* SrMg5Sb2As2 (P-3m1, #164): r²SCAN, without spin-orbit coupling, averaged at 300 K average hole effective mass 1.12 m₀